DFT results

formula & space group & functional & result \\
\hline
Sr2Ag2Zn3 & C2/m & DFT-r2SCAN & average QTAIM atomic volume of Sr 21.8 Å^3; average QTAIM atomic volume of Ag 29.9 Å^3; average QTAIM atomic volume of Zn 23.2 Å^3 \\
orthorhombic Sc$_{3}$MgAl & Cmcm, orthorhombic & DFT-r2SCAN & average QTAIM atomic volume of Sc 16.5 Å^3; average QTAIM atomic volume of Mg 14.3 Å^3; average QTAIM atomic volume of Al 42.5 Å^3 \\
trigonal Ba$_{2}$MnF$_{6}$ & P-3m1, trigonal & r2SCAN+U & average QTAIM atomic volume of Ba 22.4 Å^3; average QTAIM atomic volume of Mn 9.8 Å^3; average QTAIM atomic volume of F 13.5 Å^3 \\
monoclinic Pt(NH$_{3}$)$_{2}$(OH)$_{2}$Cl$_{2}$ & P2$_{1}$/m, monoclinic & r2SCAN+rVV10 & average QTAIM atomic volume of N 13.2 Å^3; average QTAIM atomic volume of H 2.7 Å^3; average QTAIM atomic volume of Pt 13.3 Å^3; average QTAIM atomic volume of O 16.1 Å^3; average QTAIM atomic volume of Cl 30.4 Å^3 \\
kyanite (Al2SiO5) & P-1 & DFT-r2SCAN & average QTAIM atomic volume of Al 3.2 Å^3; average QTAIM atomic volume of Si 2.8 Å^3; average QTAIM atomic volume of O 12.9 Å^3 \\
tetragonal Sc$_{4}$Ag$_{3}$Zn & P4/mmm, tetragonal & DFT-r2SCAN & average QTAIM atomic volume of Sc 12.2 Å^3; average QTAIM atomic volume of Ag 27.6 Å^3; average QTAIM atomic volume of Zn 24.8 Å^3 \\
tetragonal Nb$_{2}$MnCo$_{9}$ & P4/mmm, tetragonal & DFT-r2SCAN & average QTAIM atomic volume of Nb 12.2 Å^3; average QTAIM atomic volume of Mn 10.6 Å^3; average QTAIM atomic volume of Co 12.0 Å^3 \\
NiRhCuGe & F-43m & DFT-r2SCAN & average QTAIM atomic volume of Ni 11.1 Å^3; average QTAIM atomic volume of Rh 15.3 Å^3; average QTAIM atomic volume of Cu 10.3 Å^3; average QTAIM atomic volume of Ge 12.6 Å^3 \\
Ca2Ni3Ga & P63/mmc & DFT-r2SCAN & average QTAIM atomic volume of Ca 12.9 Å^3; average QTAIM atomic volume of Ni 17.6 Å^3; average QTAIM atomic volume of Ga 17.9 Å^3 \\
rhombohedral RbIF$_{6}$ & R-3, rhombohedral & DFT-r2SCAN & average QTAIM atomic volume of Rb 25.8 Å^3; average QTAIM atomic volume of I 11.8 Å^3; average QTAIM atomic volume of F 16.2 Å^3 \\
monoclinic ordered ScHf$_{0.5}$Ti$_{0.5}$P$_{2}$ & P2/m, monoclinic & DFT-r2SCAN & average QTAIM atomic volume of Sc 10.4 Å^3; average QTAIM atomic volume of Hf 12.9 Å^3; average QTAIM atomic volume of Ti 10.1 Å^3; average QTAIM atomic volume of P 24.3 Å^3 \\
tetragonal ordered Rb$_{0.5}$K$_{0.5}$TlI$_{4}$ & I-4, tetragonal & r2SCAN+rVV10 & average QTAIM atomic volume of Rb 28.9 Å^3; average QTAIM atomic volume of K 22.9 Å^3; average QTAIM atomic volume of Tl 25.3 Å^3; average QTAIM atomic volume of I 52.7 Å^3 \\
CaCeO2Te & I4mm & DFT-r2SCAN & average QTAIM atomic volume of Ca 12.9 Å^3; average QTAIM atomic volume of Ce 17.8 Å^3; average QTAIM atomic volume of O 13.4 Å^3; average QTAIM atomic volume of Te 42.3 Å^3 \\
LaMg3Ni & P21/m & DFT-r2SCAN & average QTAIM atomic volume of La 26.0 Å^3; average QTAIM atomic volume of Mg 16.7 Å^3; average QTAIM atomic volume of Ni 37.4 Å^3 \\
triclinic Hg(AsF$_{6}$)Br & P1, triclinic & r2SCAN+rVV10 & average QTAIM atomic volume of Hg 21.2 Å^3; average QTAIM atomic volume of As 5.0 Å^3; average QTAIM atomic volume of Br 31.7 Å^3; average QTAIM atomic volume of F 14.2 Å^3 \\
La2RhAu3Ge4 & P-4m2 & DFT-r2SCAN & average QTAIM atomic volume of La 22.0 Å^3; average QTAIM atomic volume of Rh 20.3 Å^3; average QTAIM atomic volume of Au 23.5 Å^3; average QTAIM atomic volume of Ge 17.4 Å^3 \\
tetragonal Sc$_{5}$Pt$_{4}$Sn & P4/mmm, tetragonal & DFT-r2SCAN & average QTAIM atomic volume of Sc 10.6 Å^3; average QTAIM atomic volume of Pt 25.7 Å^3; average QTAIM atomic volume of Sn 31.8 Å^3 \\
La2NbIr4Si3 & P-4m2 & DFT-r2SCAN & average QTAIM atomic volume of La 19.7 Å^3; average QTAIM atomic volume of Nb 14.1 Å^3; average QTAIM atomic volume of Ir 22.9 Å^3; average QTAIM atomic volume of Si 12.6 Å^3 \\
orthorhombic Y$_{5}$NiSb$_{2}$ & Pnma, orthorhombic & r2SCAN+rVV10 & average QTAIM atomic volume of Y 19.2 Å^3; average QTAIM atomic volume of Ni 33.4 Å^3; average QTAIM atomic volume of Sb 40.9 Å^3 \\
tetragonal Cs$_{2}$CuI$_{2}$Cl$_{4}$ & I4/mmm, tetragonal & r2SCAN+rVV10 & average QTAIM atomic volume of Cs 37.6 Å^3; average QTAIM atomic volume of Cu 11.2 Å^3; average QTAIM atomic volume of I 40.4 Å^3; average QTAIM atomic volume of Cl 30.3 Å^3 \\
tetragonal LaNi$_{2}$Zn$_{2}$ & I4/mmm, tetragonal & DFT-r2SCAN & average QTAIM atomic volume of La 21.1 Å^3; average QTAIM atomic volume of Ni 16.5 Å^3; average QTAIM atomic volume of Zn 15.3 Å^3 \\
Rb2NpPu2Se6 & C2/m & r2SCAN+rVV10 & average QTAIM atomic volume of Rb 29.6 Å^3; average QTAIM atomic volume of Np 20.6 Å^3; average QTAIM atomic volume of Pu 21.7 Å^3; average QTAIM atomic volume of Se 38.7 Å^3 \\
Y166 & P6/mmm & DFT-r2SCAN & average QTAIM atomic volume of Y 16.5 Å^3; average QTAIM atomic volume of Mn 14.5 Å^3; average QTAIM atomic volume of Sn 25.4 Å^3 \\
trigonal Fe(CO$_{3}$)$_{2}$ & P-3, trigonal & r2SCAN+U+rVV10 & average QTAIM atomic volume of Fe 7.3 Å^3; average QTAIM atomic volume of C 2.8 Å^3; average QTAIM atomic volume of O 13.2 Å^3 \\
YPdSn3 & Cmmm & DFT-r2SCAN & average QTAIM atomic volume of Y 18.6 Å^3; average QTAIM atomic volume of Pd 22.9 Å^3; average QTAIM atomic volume of Sn 27.4 Å^3 \\
cubic Sc$_{6}$Al$_{2}$N & Fm-3m, cubic & DFT-r2SCAN & average QTAIM atomic volume of Sc 13.5 Å^3; average QTAIM atomic volume of Al 36.7 Å^3; average QTAIM atomic volume of N 14.2 Å^3 \\
orthorhombic TiFeAs & Pnma, orthorhombic & DFT-r2SCAN & average QTAIM atomic volume of Ti 10.5 Å^3; average QTAIM atomic volume of Fe 12.4 Å^3; average QTAIM atomic volume of As 19.5 Å^3 \\
trigonal LiCr$_{2}$TiSe$_{6}$ & P-3m1, trigonal & r2SCAN+rVV10 & average QTAIM atomic volume of Li 3.6 Å^3; average QTAIM atomic volume of Cr 10.3 Å^3; average QTAIM atomic volume of Ti 9.6 Å^3; average QTAIM atomic volume of Se 27.6 Å^3 \\
monoclinic Rb$_{3}$BAsP & Cc, monoclinic & r2SCAN+rVV10 & average QTAIM atomic volume of Rb 30.1 Å^3; average QTAIM atomic volume of B 17.4 Å^3; average QTAIM atomic volume of As 45.9 Å^3; average QTAIM atomic volume of P 41.1 Å^3 \\
hexagonal La$_{3}$RhCu$_{2}$In$_{3}$ & P-62m, hexagonal & DFT-r2SCAN & average QTAIM atomic volume of La 23.8 Å^3; average QTAIM atomic volume of Rh 23.0 Å^3; average QTAIM atomic volume of Cu 22.0 Å^3; average QTAIM atomic volume of In 24.4 Å^3 \\
CaIr2Al2 & P4/mbm & DFT-r2SCAN & average QTAIM atomic volume of Ca 12.1 Å^3; average QTAIM atomic volume of Ir 28.2 Å^3; average QTAIM atomic volume of Al 5.9 Å^3 \\
triclinic LiW$_{6}$CCl$_{18}$ & P1, triclinic & r2SCAN+U & average QTAIM atomic volume of Li 4.2 Å^3; average QTAIM atomic volume of W 13.0 Å^3; average QTAIM atomic volume of C 11.3 Å^3; average QTAIM atomic volume of Cl 28.2 Å^3 \\